Calculated properties

Q: What does HSE06 on r2SCAN geometries give for an O atom (bonded to 1 In and 2 Ga at 1.82 to 2.29 Å) in a-InGaZnO$_{4}$ (cooling rate 3 K/ps) (defect-free, melt-quenched sample 8) (remark: such values missed their lab check; a learned potential made the glass)?
A: The ¹⁷O quadrupole coupling C_Q (eQV_zz/h) is 4.64 MHz.